Simulation summary

Compound	Symmetry	Method	Enthalpy of formation [eV atom⁻¹]
RbLiSnBr6	P312	HSE06	-1.27
La$_{2}$AuCu	No. 31	r2SCAN+rVV10	-0.50
Ag$_{6}$SiGeTe$_{8}$	No. 6	PBEsol	-0.02
Zr2GaC	R-3m	r2SCAN	-0.86